First-principles data

Calculations on a neutral W vacancy in TaWS2Se2 [P3m1] (24-atom cell) with rev-vdW-DF2 yield a DOS near EF (about ±0.4 eV) of 0.649 states/eV per atom.

Calculations on Te at the P position (TeP) in CoP₃ [Im3̄] (doped with 8.33% tellurium) with DFT-PBE (remark: doubtful) yield a DOS near EF (about ±0.4 eV) of 0.265 states/eV per atom.

With DFT-r2SCAN, we obtain for Hg at the Al position (HgAl) in Ta₄AlC₃ MAX phase (doped with 25% mercury) a DOS near EF (about ±0.4 eV) of 0.279 states/eV per atom.

With r2SCAN+D4, we obtain for Ca3Cu2O4Cl2 [I4/mmm] a DOS near EF (about ±0.4 eV) of 0.135 states/eV per atom.

Calculations on Cu at the Fe position (CuFe) (next to 6 Fe and 6 Pd) in FeCo₃Pd₂ [P3m1] (doped with 16.7% copper) with DFT-PBEsol yield a DOS near EF (about ±0.4 eV) of 1.092 states/eV per atom, a spin polarization P close to the Fermi level of -46.74 %, a total magnetic moment per cell of 45.72 μ_B and a highest spin moment of any atom of 2.881 μ_B.

With DFT-PBE, we obtain for Sr₃CrN₃ [P6₃/m] a DOS near EF (about ±0.4 eV) of 0.272 states/eV per atom.

Calculations on As at the Se position (AsSe) (site 4 of 4) in NbWSe₄ [P3̄m1] (1 out of 24) with PBE+D3(BJ) yield a DOS near EF (about ±0.4 eV) of 0.417 states/eV per atom.

Calculations on a neutral missing C atom (VC) in Hf₂Zr₂CN₃ [R3̄m] (32-atom supercell) with DFT-PBEsol yield a DOS near EF (about ±0.4 eV) of 0.286 states/eV per atom.

Calculations on Sb at the Zn position (SbZn) in CuZnSTe [R3m] (doped with 14.3% antimony) with DFT-r2SCAN yield a DOS near EF (about ±0.4 eV) of 0.392 states/eV per atom.

With DFT-PBE, we obtain for Li₄Ag₂InBi [R3m] a DOS near EF (about ±0.4 eV) of 0.257 states/eV per atom.

With DFT-r2SCAN, we obtain for B at the C position (BC) (site 1 of 2) in Pb₄C₃Ge [P4̄m2] (doped with 8.33% boron) (remark: doubtful: the average over energy may be far from the value at the Fermi level itself, and can even change the other way) a DOS near EF (about ±0.4 eV) of 0.157 states/eV per atom.

With optB88-vdW, we obtain for a neutral V vacancy in VSe2 [P-3m1] (24-atom cell) a DOS near EF (about ±0.4 eV) of 0.653 states/eV per atom, a spin polarization P close to the Fermi level of 6.49 %, a total magnetic moment per cell of 2.494 μ_B and a highest spin moment of any atom of 0.651 μ_B.

With DFT-PBE, we obtain for ordered W₀.₅Mo₀.₅ [Cmmm] (remark: doubtful) a DOS near EF (about ±0.4 eV) of 0.566 states/eV per atom.

With DFT-PBE, we obtain for Ga substituting for Ge in GeSi2C2Sn [P3m1] (1 in 4) a DOS near EF (about ±0.4 eV) of 0.128 states/eV per atom.

Calculations on a neutral N vacancy (next to 1 Hf, 3 Nb and 2 Ta) in HfTaNb4N6 [Pm] (24-atom cell) with r2SCAN+SOC yield a DOS near EF (about ±0.4 eV) of 0.284 states/eV per atom.

Calculations on Cu at the Ru position (CuRu) in RuCoAl₂ [Fm3̄m] (1 out of 8) with revPBE yield a DOS near EF (about ±0.4 eV) of 0.439 states/eV per atom.

Calculations on a neutral W-on-Ir antisite in NbWIr2O8 [Cmmm] (24-atom cell) with DFT-r2SCAN (remark: doubtful) yield a DOS near EF (about ±0.4 eV) of 0.338 states/eV per atom.

With DFT-PBEsol, we obtain for a neutral missing Cu atom (VCu) in RuCuAl₄ [I422] (24-atom supercell) a DOS near EF (about ±0.4 eV) of 0.509 states/eV per atom.

With DFT-PBEsol, we obtain for neutral N at an interstitial site (Nᵢ) in HfVO₄ [Cmmm] (24-atom supercell) a DOS near EF (about ±0.4 eV) of 0.314 states/eV per atom, a spin polarization P close to the Fermi level of 89.88 %, a total magnetic moment per cell of 3 μ_B and a highest spin moment of any atom of 0.985 μ_B.

Calculations on Cr at the Fe position (CrFe) in FeB [Cmcm] (doped with 25% chromium) with DFT-r2SCAN yield a DOS near EF (about ±0.4 eV) of 0.437 states/eV per atom, a spin polarization P close to the Fermi level of -26.22 %, a total magnetic moment per cell of 6.933 μ_B and a highest spin moment of any atom of 2.048 μ_B.

Calculations on a neutral missing Si atom (VSi) (next to 3 Mo, 5 Si and 2 W) in ordered Mo₀.₅W₀.₅Si₂ [Cmmm] (36-atom supercell) with DFT-PBEsol yield a DOS near EF (about ±0.4 eV) of 0.306 states/eV per atom.

Calculations on TiNbCo4 [F-43m] with DFT-PBE yield a DOS near EF (about ±0.4 eV) of 1.522 states/eV per atom, a spin polarization P close to the Fermi level of -12.36 % and a highest spin moment of any atom of 0.467 μ_B.

With r2SCAN+D3(BJ), we obtain for ordered Sn₀.₄Ge₀.₆ [Cm] a DOS near EF (about ±0.4 eV) of 0.058 states/eV per atom.

Calculations on Cd substituting for Ga (site 3 of 4) in Li2Ga2AlGe [P1] (1 in 8) with DFT-PBEsol yield a DOS near EF (about ±0.4 eV) of 0.295 states/eV per atom.

Calculations on Ti₃Co₂NiSi₃ [Amm2] with WC yield a DOS near EF (about ±0.4 eV) of 0.759 states/eV per atom.

Calculations on Zr at the Ti position (ZrTi) (next to 2 Au, 4 Cu and 8 Ti) in Ti₂AuCu [P4mm] (doped with 25% zirconium) with DFT-PBE yield a DOS near EF (about ±0.4 eV) of 0.618 states/eV per atom.

Calculations on Pt₄Ag [P1̄] with DFT-PBE (remark: doubtful) yield a DOS near EF (about ±0.4 eV) of 1.151 states/eV per atom.

With LAK, we obtain for NbMoS₄ [P6̄m2] (remark: doubtful) a DOS near EF (about ±0.4 eV) of 0.347 states/eV per atom.

Calculations on a neutral missing Se atom (VSe) (next to 3 Ta) in TaMoS₂Se₂ [P3m1] (24-atom supercell) with PBE+D3(BJ) (remark: doubtful) yield a DOS near EF (about ±0.4 eV) of 0.227 states/eV per atom.

Calculations on NbPSe [C2/m] with DFT-r2SCAN (remark: doubtful: the average over energy may be far from the value at the Fermi level itself, and can even change the other way) yield a DOS near EF (about ±0.4 eV) of 0.441 states/eV per atom.

With DFT-r2SCAN, we obtain for ordered Ta₀.₂₅Nb₀.₇₅P [Pm] a DOS near EF (about ±0.4 eV) of 0.567 states/eV per atom.

Calculations on Ga3P2Sb [P3m1] with DFT-PBE yield a DOS near EF (about ±0.4 eV) of 0.055 states/eV per atom.